1. ScHfZr2N4 in P2/m: HSE06 calculated energy band gap 0.00 eV
2. ZrHf2S5Se in P3m1, no. 156: LDA atomic volume 21.1 Å³/atom
3. CoAg2SiTe4 in I-42m, no. 121: PBEsol mean density of states in a window of roughly ±0.2 eV centred on E_F 0.697 states/eV per atom, spin polarization near E_F -31.08 %, max. atomic spin moment m_s 1.355 μB
4. VTi3C2P2 in P-3m1, no. 164, +1.2% [0001] uniaxial strain: r2SCAN lattice parameter along the a axis 3.143 angstrom, unit-cell parameter c 22.84 angstrom, mass per unit volume 4.768 g cm⁻³, mean distance to the closest neighbouring atom 2.223 angstrom, shortest V–neighbor distance in the first coordination shell 2.114 angstrom, maximum first-shell V–neighbour separation r_max 2.114 angstrom